orthorhombic NbNiAs in Pnma, No. 62, (2 1 0) slab by the study of adsorption in BEEF-vdW (on RPBE's structures) -> BEEF-vdW ensemble uncertainty in the H adsorption energy 0.07 eV, BEEF-vdW ensemble uncertainty in the S adsorption energy 0.18 eV, BEEF-vdW ensemble standard deviation of E_ads(H) − E_ads(S) 0.13 eV